PBEsol on HSE06 geometries predicts that N on O's site next to Nb on Hf's site in monoclinic HfO2 [P21/c] (charge +1, spin 1/2, on the O site with 3 Hf at a mean 2.08 Å, about C1 symmetry, nucleus: O with 3 Hf at 2.04 to 2.13 Å, 2.79 Å from the atom with the most spin) (remark: this charge is never the stable one; the sign means little, as η is near 1) has a CQ(¹⁷O) of 0.69 MHz.